Simulation summary

* TiMo2S4 in C2/m, No. 12, (010)-oriented surface, t_film = 6.3 Å: LDA calculated band gap 0.00 eV
* InGa3Al2P6 in P3m1, No. 156, neutral In on the Ga site (InGa) (site 2 of 3), 36-atom supercell: PBEsol calculated widest gap near the Fermi level 0.970 eV, calculated gap between filled and empty levels 0.970 eV